1. unmodified copper (100), ordered monolayer of the carboxylic acid C11H5F17O2 (R-COOH → RCOO* + ½ H2, R = 1H,1H,2H,2H-perfluorodecyl), 2.63 molecules per nm², 1 per cell: BEEF-vdW on rev-vdW-DF2 geometries (remark: not checked against measurements) energy of reaction per attached molecule starting from the unfunctionalised substrate and the gas (negative if downhill) -1.44 eV, work function of the bare surface 4.74 eV